Formula & Space group & System & Method & Remark & Absorption coefficient at 589 nm with spin-orbit coupling [per μm] \\
\hline
BiMg3Al5Te9 & P1 & gap: HSE06, wavelength: 589, thickness: 500 & r2SCAN with spin-orbit coupling, by independent particles and with the shift to HSE06's gap & rough & 0.95 \\